Calculated properties

| Crystal | System | Theory | Remark | Transition-state energy (relative to the separated reactants) [eV] | Activation barrier (from the adsorbed state) [eV] | Reaction energy (from the separated reactants to the adsorbed products) [eV] | Reaction energy (from the separated reactants to the separated products) [eV] |
|---|---|---|---|---|---|---|---|
| OH-terminated amorphous SiO2 (4.1 OH nm⁻²) | reaction O-H* + MoO2Cl2 → O-MoO2Cl* + HCl at a full inhibitor layer of pyridine (bound by pyridine → pyridine*; 2.1 per nm²), surface cell area 1.45 nm² | HSE06-D3(BJ)//r2SCAN+rVV10 | not checked against measurements; one patch of a glass that a learned potential made; the slab has a lower form | -0.23 | 0.95 | -0.27 | -0.16 |